Formula  Symmetry  Method  Remark  Enthalpy of mixing ΔH_mix from the C2/m end members Y₂CoGa₂ and Y₂CoIn₂ [meV/atom]
ordered Y₂CoIn₀.₅Ga₁.₅  Cm  PBEsol  doubtful: the cell and its end members may not have kept one structure  18.90